Calculated properties

SrSF in Cmce, No. 64; r2SCAN; calculated lowest direct bandgap 2.62 eV
ZrSi$_{2}$O$_{6}$ in C2/c, No. 15; r2SCAN; calculated lowest direct bandgap 5.67 eV
InSbS$_{3}$ in C2/m, No. 12; r2SCAN+rVV10; calculated lowest direct bandgap 1.53 eV; calculated band gap with SOC 1.28 eV
Na$_{2}$BO$_{3}$H in Pnma, No. 62; r2SCAN; calculated lowest direct bandgap 4.60 eV
K4P2O7 in P63/mmc; r2SCAN; calculated lowest direct bandgap 4.42 eV
AlTa(PO4)2(SO4) in Cc; r2SCAN; calculated lowest direct bandgap 3.99 eV; calculated band gap with SOC 3.93 eV
elpasolite-type N$_{2}$H$_{8}$NaGaF$_{6}$; r2SCAN; calculated lowest direct bandgap 6.97 eV
InMn$_{2}$CuSe$_{4}$ in I-42m, No. 121; r2SCAN+rVV10; calculated lowest direct bandgap 1.20 eV
BaP$_{8}$ in P-1, No. 2; r2SCAN; calculated lowest direct bandgap 1.38 eV
lead bromochloride (PbBrCl) in Pnma, No. 62; r2SCAN+rVV10; calculated lowest direct bandgap 4.03 eV; calculated band gap with SOC 3.18 eV
CuAl2Si2O7F2 in Pnma; r2SCAN; calculated lowest direct bandgap 2.17 eV
cubic magnesium silicide; r2SCAN; calculated lowest direct bandgap 2.48 eV; vs measured: smallest direct gap 2.17 eV
HgCu$_{2}$O$_{4}$ in I4$_{1}$/amd, No. 141; r2SCAN; calculated lowest direct bandgap 1.12 eV; calculated band gap with SOC 0.67 eV
USrBa$_{2}$O$_{6}$ in P2$_{1}$/c, No. 14; r2SCAN; calculated lowest direct bandgap 2.53 eV; calculated band gap with SOC 2.18 eV
SiPN3 in P21; r2SCAN; calculated lowest direct bandgap 5.01 eV
fluorite-type SrCl2 in Fm-3m; r2SCAN+rVV10; calculated lowest direct bandgap 5.88 eV; vs measured: band gap 7.5 eV